FeI2 [P-3m1], -1.5% biaxial strain in the (0001) plane by rev-vdW-DF2 -> magnetic moment per atom 0.00 μ_B/atom
GeZrO3 [I4/m] by rev-vdW-DF2 -> cell parameter a 12.79 Å, cell length c 3.898 Å, ρ_calc 4.411 g/cm³, average nearest-neighbor distance ⟨d_NN⟩ 1.929 Å, distance from zirconium to the closest atom in its first coordination shell 1.941 Å, distance from zirconium to the furthest atom in its first coordination sphere 2.056 Å
Sr2RuSnO6 [I4/m], at 2.5 gigapascals by DFT-r2SCAN -> magnetic moment per atom 0.20 μ_B/atom
TiNbRu2 [P4/mmm] by DFT-PBEsol -> average DOS within approximately ±0.2 eV of the Fermi level 0.751 states/eV per atom, average Fermi velocity 3.541 10⁵ m/s, Drude plasma energy ħω_p averaged over directions 4.838 eV, ab-plane unscreened plasma frequency 5.175 eV, Drude ħω_p (c-axis component) 4.081 eV, bulk resistivity × MFP, directional mean 9.885 10⁻¹⁶ Ω m²